Simulation summary

Formula, Theory, Remark, Site-to-site standard deviation of the charge transition level ε(+1/-1) with the -1 state restricted to the hydride [eV]
"H_i in a melt-quenched a-InGaZnO4 model, dT/dt = -270 K/ps during the quench", HSE06, a learned potential made the glass; not checked against measurements; the RPA puts such levels lower in energy, 0.19